Relaxed structures from a DFT study of the reaction O-Co(iPr-amd)* + HCOOH → O-Co(O2CH)* + HiPr-amd (co-reactant's ligand exchange; following O-H* + Co(iPr-amd)2 → O-Co(iPr-amd)* + HiPr-amd; the grafted Co is bonded to one O and one OH of the surface; iPr-amd = N,N'-diisopropylacetamidinato) on α-cristobalite SiO2(101) with 4.9 single silanols per nm²

They can include metastable forms and reference structures, such as a clean host or a free molecule. Learned potentials proposed many of the starting structures, and made any amorphous part.

A slab (CCoH16O66Si32, net moment 3 μB), relaxed in r2SCAN+rVV10 with the first 40 atoms held:
116
Lattice="12.8567 0 0 -2.0524 12.6918 0 0 0 27.5" pbc="T T F"
H 7.08 2.814 6
H 3.353 5.987 6
H -0.375 9.16 6
H 8.755 12.333 6
H 1.73 0.184 6.474
H 10.859 3.357 6.474
H 7.132 6.53 6.474
H 3.405 9.703 6.474
O 5.86 1.102 7.332
O 2.133 4.275 7.332
O 11.262 7.448 7.332
O 7.535 10.621 7.332
Si 6.589 2.542 7.355
Si 2.862 5.715 7.355
Si -0.866 8.888 7.355
Si 8.264 12.061 7.355
Si 2.254 0.294 7.843
O 9.266 0.518 7.774
Si 11.383 3.467 7.843
O 5.539 3.691 7.774
Si 7.656 6.64 7.843
O 1.812 6.864 7.774
Si 3.929 9.813 7.843
O 10.942 10.037 7.774
O 0 2.816 7.898
O 9.129 5.989 7.898
O 5.402 9.162 7.898
O 1.675 12.335 7.898
Si 5.232 0.017 8.345
O 2.383 1.84 8.29
Si 1.505 3.19 8.345
O 11.512 5.013 8.29
Si 10.634 6.363 8.345
O 7.785 8.186 8.29
Si 6.907 9.536 8.345
O 4.058 11.358 8.29
O 7.806 2.577 8.414
O 4.078 5.75 8.414
O 0.351 8.923 8.414
O 9.48 12.096 8.414
Si 9.105 1.721 8.844
Si 5.38 4.893 8.848
O 10.41 2.673 8.866
O 6.68 5.85 8.863
Si 1.65 8.066 8.859
O 2.955 9.017 8.861
Si 10.778 11.235 8.853
O -0.779 12.196 8.864
O 5.292 0.661 9.821
O 10.667 7.015 9.817
O 6.884 10.178 9.832
O 1.521 3.783 9.852
O 8.903 1.142 10.338
O 5.205 4.295 10.338
O 10.559 10.653 10.342
O 1.459 7.5 10.358
O 1.726 11.658 11.134
Si 4.541 0.376 11.213
O 9.227 5.338 11.214
O 0.045 2.179 11.336
Si 0.875 3.57 11.312
Si 9.997 6.762 11.256
O 5.489 8.518 11.308
Si 6.262 9.933 11.3
O 3.553 1.615 11.53
O -0.099 4.807 11.65
O 8.966 7.954 11.599
O 5.242 11.135 11.692
Si 9.398 1.366 11.858
Si 5.702 4.514 11.863
Si 1.947 7.74 11.891
Si 11.083 10.826 11.867
O -0.305 10.213 12.043
O 10.835 0.678 12.107
O 7.178 3.909 12.108
O 3.404 7.08 12.114
O 9.568 2.925 12.23
O 5.788 6.075 12.233
O 2.073 9.297 12.261
O -1.687 12.396 12.257
O 5.668 0.388 12.406
Si 12.379 1.066 12.383
Si 8.72 4.298 12.353
O 11.153 6.776 12.386
Si 4.945 7.446 12.408
O 7.458 9.974 12.386
Si 1.222 10.681 12.372
O 2.036 3.531 12.45
Si 3.403 2.709 12.713
Si 8.755 9.078 12.749
O 8.304 0.652 12.819
O 4.666 3.698 12.804
Si -0.363 5.957 12.764
O 0.894 6.959 12.848
O 10.043 10.05 12.838
Si 5.015 12.315 12.76
O 1.408 11.458 13.733
O 8.945 4.975 13.818
O -0.237 1.727 13.864
O 5.112 8.034 13.903
O 3.338 1.907 14.149
H 9.853 4.955 14.152
O -0.733 5.27 14.197
H 6.005 8.189 14.23
O 8.398 8.366 14.167
H 8.739 7.478 14.321
O 4.71 11.727 14.261
H 2.465 1.59 14.41
H -0.18 4.545 14.5
Co 2.587 12.664 14.545
H 12.334 1.205 14.618
H 5.093 12.227 14.993
O 5.855 1.137 15.734
O 4.033 0.219 16.528
C 5.04 0.948 16.689
H 5.226 1.43 17.658

A slab (CCoH16O66Si32, net moment 3 μB), relaxed in r2SCAN+rVV10 with the first 40 atoms held:
116
Lattice="12.8567 0 0 -2.0524 12.6918 0 0 0 27.5" pbc="T T F"
H 7.08 2.814 6
H 3.353 5.987 6
H -0.375 9.16 6
H 8.755 12.333 6
H 1.73 0.184 6.474
H 10.859 3.357 6.474
H 7.132 6.53 6.474
H 3.405 9.703 6.474
O 5.86 1.102 7.332
O 2.133 4.275 7.332
O 11.262 7.448 7.332
O 7.535 10.621 7.332
Si 6.589 2.542 7.355
Si 2.862 5.715 7.355
Si -0.866 8.888 7.355
Si 8.264 12.061 7.355
Si 2.254 0.294 7.843
O 9.266 0.518 7.774
Si 11.383 3.467 7.843
O 5.539 3.691 7.774
Si 7.656 6.64 7.843
O 1.812 6.864 7.774
Si 3.929 9.813 7.843
O 10.942 10.037 7.774
O 0 2.816 7.898
O 9.129 5.989 7.898
O 5.402 9.162 7.898
O 1.675 12.335 7.898
Si 5.232 0.017 8.345
O 2.383 1.84 8.29
Si 1.505 3.19 8.345
O 11.512 5.013 8.29
Si 10.634 6.363 8.345
O 7.785 8.186 8.29
Si 6.907 9.536 8.345
O 4.058 11.358 8.29
O 7.806 2.577 8.414
O 4.078 5.75 8.414
O 0.351 8.923 8.414
O 9.48 12.096 8.414
Si 9.108 1.72 8.851
O 10.407 2.676 8.865
Si 5.379 4.895 8.854
O 6.681 5.849 8.863
Si 1.649 8.063 8.852
O 2.953 9.02 8.862
Si 10.778 11.236 8.854
O -0.777 12.193 8.863
O 5.223 0.639 9.844
O 1.516 3.833 9.821
O 10.652 7.009 9.821
O 6.954 10.186 9.817
O 1.461 7.462 10.338
O 10.564 10.655 10.344
O 8.925 1.147 10.355
O 5.202 4.344 10.363
O 9.198 5.351 11.241
O 5.45 8.529 11.192
Si 6.26 9.927 11.238
Si 4.53 0.422 11.289
O 0.061 2.175 11.251
Si 0.841 3.597 11.262
Si 9.979 6.771 11.262
O 1.667 11.722 11.282
O 5.242 11.145 11.548
O -0.181 4.806 11.586
O 8.954 7.975 11.592
O 3.589 1.675 11.665
Si 9.404 1.368 11.887
Si 5.668 4.577 11.899
Si 1.923 7.712 11.872
Si 11.056 10.854 11.878
O 3.4 7.106 12.135
O -0.35 10.207 12.101
O 10.865 0.758 12.162
O 7.133 3.957 12.165
O 2.043 9.279 12.199
O -1.674 12.424 12.237
O 9.496 2.929 12.268
O 5.793 6.146 12.272
O 5.714 0.388 12.423
Si 12.425 1.117 12.385
O 1.998 3.634 12.385
Si 8.685 4.32 12.389
O 11.135 6.796 12.392
Si 4.938 7.511 12.354
O 7.389 9.948 12.393
Si 1.183 10.641 12.421
Si -0.397 5.931 12.736
Si 8.722 9.093 12.745
Si 5.028 12.268 12.677
O 8.332 0.571 12.82
Si 3.336 2.821 12.794
O 4.606 3.822 12.849
O 0.877 6.921 12.823
O 9.981 10.098 12.831
O 8.935 5.001 13.848
O 5.173 8.265 13.791
O -0.187 1.778 13.852
O 1.41 11.224 13.877
O 4.721 11.473 14.113
H 0.714 1.718 14.2
O 2.984 2.205 14.243
H 9.848 4.968 14.168
O -0.753 5.212 14.154
H 6.064 8.17 14.156
O 8.361 8.369 14.158
H 5.004 10.546 14.167
H 8.759 7.51 14.337
H -0.312 4.381 14.359
H 3.697 1.894 14.829
Co 2.829 11.862 14.836
O 4.985 1.047 15.681
C 5.161 0.463 16.799
O 3.149 11.902 16.862
H 5.286 1.067 17.705

A slab (CCoH16O66Si32, net moment 3 μB), relaxed in r2SCAN+rVV10 with the first 40 atoms held:
116
Lattice="12.8567 0 0 -2.0524 12.6918 0 0 0 27.5" pbc="T T F"
H 7.08 2.814 6
H 3.353 5.987 6
H -0.375 9.16 6
H 8.755 12.333 6
H 1.73 0.184 6.474
H 10.859 3.357 6.474
H 7.132 6.53 6.474
H 3.405 9.703 6.474
O 5.86 1.102 7.332
O 2.133 4.275 7.332
O 11.262 7.448 7.332
O 7.535 10.621 7.332
Si 6.589 2.542 7.355
Si 2.862 5.715 7.355
Si -0.866 8.888 7.355
Si 8.264 12.061 7.355
Si 2.254 0.294 7.843
O 9.266 0.518 7.774
Si 11.383 3.467 7.843
O 5.539 3.691 7.774
Si 7.656 6.64 7.843
O 1.812 6.864 7.774
Si 3.929 9.813 7.843
O 10.942 10.037 7.774
O 0 2.816 7.898
O 9.129 5.989 7.898
O 5.402 9.162 7.898
O 1.675 12.335 7.898
Si 5.232 0.017 8.345
O 2.383 1.84 8.29
Si 1.505 3.19 8.345
O 11.512 5.013 8.29
Si 10.634 6.363 8.345
O 7.785 8.186 8.29
Si 6.907 9.536 8.345
O 4.058 11.358 8.29
O 7.806 2.577 8.414
O 4.078 5.75 8.414
O 0.351 8.923 8.414
O 9.48 12.096 8.414
Si 9.108 1.722 8.848
Si 1.642 8.063 8.846
O 10.409 2.676 8.865
Si 5.377 4.894 8.86
O 6.681 5.848 8.863
O 2.954 9.01 8.867
Si 10.784 11.237 8.857
O -0.776 12.198 8.861
O 5.26 0.643 9.83
O 1.542 3.837 9.82
O 10.659 7.012 9.819
O 6.917 10.15 9.842
O 1.36 7.464 10.315
O 8.93 1.151 10.351
O 5.2 4.353 10.375
O 10.62 10.666 10.359
O 0.118 2.141 11.216
O 9.196 5.358 11.228
Si 4.585 0.375 11.269
Si 0.879 3.57 11.26
Si 9.996 6.767 11.262
O 5.501 8.495 11.316
Si 6.288 9.907 11.306
O 1.772 11.646 11.254
O 3.573 1.586 11.604
O -0.164 4.752 11.603
O 8.988 7.976 11.61
O 5.275 11.126 11.653
Si 1.907 7.638 11.824
Si 9.439 1.385 11.87
Si 5.66 4.534 11.921
O 3.379 6.982 11.9
Si -1.739 10.86 11.894
O 10.901 0.765 12.122
O -0.276 10.243 12.146
O 9.532 2.948 12.248
O 7.144 3.942 12.154
O 2.078 9.189 12.218
O -1.633 12.429 12.272
O 5.766 0.42 12.388
Si 12.455 1.118 12.367
O 2.038 3.589 12.39
Si 8.692 4.323 12.374
O 5.744 6.087 12.372
O 11.162 6.762 12.383
Si 4.852 7.436 12.365
O 7.455 9.948 12.425
Si 1.286 10.598 12.419
Si -0.387 5.882 12.744
Si 5.065 12.316 12.72
O 8.39 0.599 12.828
Si 3.348 2.71 12.75
O 4.626 3.697 12.843
O 0.901 6.856 12.826
Si 8.787 9.088 12.776
O 10.047 10.097 12.837
O -0.187 1.823 13.822
O 8.932 5.006 13.835
O 4.706 8.141 13.82
O 1.661 11.196 13.849
H 0.711 1.769 14.177
O 2.991 1.982 14.163
H 9.843 4.98 14.162
O -0.753 5.163 14.16
O 8.52 8.374 14.206
O 4.789 11.673 14.224
H 3.36 1.104 14.319
H -0.393 4.282 14.313
H 8.739 7.441 14.291
H 5.414 8.169 14.468
H 5.531 11.28 14.699
Co 3.085 10.648 14.906
O 4.476 9.779 16.154
O 2.639 10.693 16.901
C 3.722 10.095 17.122
H 4.019 9.849 18.15
